Compound & Space group & Case & Functional & Remark & Electron affinity χ [eV] \\
\hline
MgO4S & I41/amd, #141 & (110) surface plane, 11.6 Å thick film & HSE & - & 2.08 \\
ordered Mg0.5Cd0.5S & - & (010)-oriented slab, ~13 Å thick & HISS & - & 3.40 \\
Hg3STe2 & I-4m2, #119 & (100) surface plane, 8.9 Å thick film & LAK & - & 4.49 \\
Mg2SSe2Zn & Cmc21, #36 & (100) surface plane, 18.5 Å thick film & rev-vdW-DF2 & - & 3.82 \\
FrLiHgSe2 & I-4m2 & (100) surface, 4.4 Å film & HSE03 & - & 2.90 \\
Ge2PtSe2Te2 & - & ultrathin sheet & HSE & - & 4.57 \\
As2Ba6Pt & C2/m, #12 & (010) surface plane, 4.6 Å thick film & HSE & - & 2.10 \\
Ca2HN & R-3m, #166 & (11-20) surface plane, 10.6 Å thick film & BEEF-vdW & - & 2.18 \\
BaV2F12 & P1 & sheet, 2 layers & r2SCAN+rVV10 & - & 6.90 \\
Ag2GeS4Sr & I222, #23 & (001) surface plane, 3.8 Å thick film & GGA-PBEsol & - & 3.74 \\
Cd2MgSe5Sn2 & R3m, #160 & (11-20) surface plane, 8.1 Å thick film & v2-sregTM & - & 4.13 \\
AgGaS2 & Pmn21, #31 & (100) surface plane, 7.8 Å thick film & HSE & - & 3.81 \\
HfS2 & R-3m, #166 & ultrathin sheet, 4-layer-thick film & r2SCAN+D3(BJ) & - & 5.21 \\
AlIrMgZr & F-43m, #216 & (110) surface plane, 4.5 Å thick film & r²SCAN & - & 3.78 \\
CrKS2 & P-3m1, #164 & (10-10) surface plane, 9.3 Å thick film & r²SCAN & - & 3.55 \\
Li3O4Ta & C2/m, #12 & (010) surface plane, 4.6 Å thick film & r2SCAN+D3(BJ)-ATM & - & 4.70 \\
Cl6CsV & F-43m, #216 & (110) surface plane, 10.6 Å thick film & BEEF-vdW & - & 6.45 \\
NNb & I41md, #109 & (110) surface plane, 6.1 Å thick film & HSE & - & 2.39 \\
BaO6PtRu & P312, #149 & (11-20) surface plane, 10.5 Å thick film & r²SCAN & - & 5.33 \\
Mo4S5Se2Te & Pm, #6 & ultrathin sheet, thickness 1 layer & SCAN+rVV10 & doubtful & 3.72 \\
BiFSe2Sr & P4/nmm, #129 & ultrathin sheet, 2-layer-thick film & rVV10 & - & 5.04 \\
AgAsLi2S4 & I-42m, #121 & (100) surface plane, 13.9 Å thick film & r²SCAN & - & 4.70 \\
BaC2F2O6Pb2 & R-3m, #166 & ultrathin sheet, 3-layer-thick film & SCAN & - & 1.08 \\
γ-O2Te & - & (100) surface plane, 10.7 Å thick film & r²SCAN & - & 3.71 \\